Ga-doped wurtzite Al<sub>0.67</sub>Sc<sub>0.33</sub>N with Ga on 8.33% of cation sites ((0001)-oriented film at -1% biaxial strain, single Al<sub>28</sub>Sc<sub>16</sub>Ga<sub>4</sub>N<sub>48</sub> special quasirandom structure, lowest unconstrained polarization-switching path found for 48 formula units) was studied in HSE06 on r2SCAN+rVV10 geometries, where its calculated E<sub>g</sub> (at the transition state) equals 4.15 eV.
Within r2SCAN+rVV10, the reaction O-H* + MoCl5 → O-MoCl4* + HCl at a full inhibitor layer of benzenethiol (bound by PhSH + OH* → C6H5S* + H2O; 2.7 per nm²), less one molecule per cell, on amorphous Al2O3 with 7.2 OH per nm² (1.11 nm² cell) (remark: not checked against measurements; one patch of a glass that a learned potential made; the slab has a lower form) is found to have an energy of the transition state with respect to the separated reactants of -0.30 eV, an energy barrier with respect to the adsorbed state of 1.39 eV, an increase in TS energy caused by the inhibitor, relative to the uninhibited surface, each at its best site of 1.01 eV, an energy change of reaction from isolated reactants to adsorbed products of -0.74 eV and a reaction energy from the separated reactants to the separated products of -0.52 eV.
Within r2SCAN, vacancy-assisted Ru migration in niobium(IV) carbide (NbC) in Fm-3m, cubic (on the Nb sublattice, in a pair with one Nb vacancy) (remark: not checked against measurements) is found to have a vacancy–solute binding energy, positive for attraction of 0.23 eV.
rhombohedral vanadium(III) iodide was studied in rev-vdW-DF2 (remark: not checked against measurements; open d shells are described poorly without a U), where its heat of formation (from solid V and I₂ gas) equals -0.79 eV atom⁻¹.
the gas-phase dissociative ionization e⁻ + AsO2I → AsO2 + I⁺ + 2 e⁻ was studied in PBE0-D3(BJ)//ωB97X-D3(BJ) (remark: not checked against measurements), where its thermodynamic threshold energy at 0 K equals 11.96 eV.
gaseous W(CO)4(NCMe) (name: (acetonitrile)tetracarbonyltungsten) was studied in ωB97X-D3(BJ), where its min. W-C distance (centre to ligand) equals 1.931 Å, its longest center-to-ligand W–C distance equals 2.048 Å, its R_W–N equals 2.187 Å, its narrowest C–W–C angle equals 87 degrees, its widest C–W–C angle equals 173 degrees and its minimum bond angle θ(C–W–N) equals 93 degrees.
Within transition-state theory on rev-vdW-DF2//r2SCAN+rVV10, the reaction Hthd → C11H19O2* + H* (by C-H scission; Hthd = 2,2,6,6-tetramethyl-3,5-heptanedione (enol)) on bare Ru(0001) (1.57 nm² cell, gas at 10 Pa) (remark: this method missed its lab check on sticking probabilities; assumes that the H is carried off) is found to have a log10 of the net turnover frequency in s⁻¹ at 150 °C, neglecting competing reactions of 4.3, a log10 of the net turnover frequency in s⁻¹ at 250 °C, neglecting competing reactions of 4.2, a log10 of the net turnover frequency in s⁻¹ at 350 °C, neglecting competing reactions of 4.2 and a log10 of the net turnover frequency in s⁻¹ at 450 °C, neglecting competing reactions of 4.2.
Within r2SCAN+rVV10, Li/Si co-substituted wurtzite AlN with cation-site fractions of 4.17% Li and 8.33% Si (unstressed single-domain crystal, disorder represented by a single Al<sub>42</sub>Si<sub>4</sub>Li<sub>2</sub>N<sub>48</sub> quasirandom cell) is found to have an e33 (clamped-ion) of -0.43 C/m2, an internal-strain part of the piezoelectric stress constant e33 of 1.92 C/m2 and a clamped-ion C33 of 477 GPa.
Within r2SCAN, a Ga atom (neighbours O at 1.83, 1.86, 1.88 and 1.90 Å; nearest metal Zn at 2.84 Å; 4.01 Å from the defect) at an O vacancy (charge +1; the missing O was bonded to 3 Ga; nearest metals Ga at 1.6 Å, Ga at 1.8 Å, Ga at 2.4 Å, Ga at 3.6 Å and Ga at 3.7 Å) in a-InGaZnO (In:Ga:Zn = 1:4:1) (remark: a learned potential made the glass; this form is never the stable one in HSE06) is found to have an integrated s spin density within the atom's PAW sphere of 0.003 electrons, a p-orbital spin population in the atom's PAW sphere of 0.005 electrons and a d component of the site-projected spin magnetisation (PAW sphere) of 0.002 electrons.
Cleavage on the (311) plane of titanium(III) nitride (TiN) in Fm-3m, cubic (complementary N- and Ti-terminated surfaces, initial interplanar distance 0.64 Å at the cleavage plane) was studied in PBEsol on rescaled r2SCAN geometries (remark: not checked against measurements), where its ideal work of separation to form two surfaces relaxed with (1×1) periodicity equals 5.64 J/m^2, its sum of the unrelaxed surface energies of the two cleavage faces (γ<sub>1</sub> + γ<sub>2</sub>) equals 7.11 J/m^2 and its rigid-block cohesive strength estimated at the separation of maximum traction in r2SCAN equals 45.8 GPa.
S on N's site in wurtzite AlN in P63mc (charge +1, atom: N with 4 Al at 1.91 to 1.93 Å, 4.9 Å from the defect) was studied in PBEsol ΔSCF on r2SCAN geometries (remark: such values missed their lab check), where its N 1s core-level shift relative to the perfect crystal equals 0.59 eV.
A vacancy of Ta in Ta in Im-3m was studied in PBEsol (remark: this method missed its lab check), where its relaxation volume ΔV<sub>rel</sub> equals -7.8 Å3, its rate of change of formation energy with (110) in-plane biaxial tensile strain equals 97 meV/% and its strain coefficient of the formation energy for uniaxial stress along [100], tension positive equals 27 meV/%.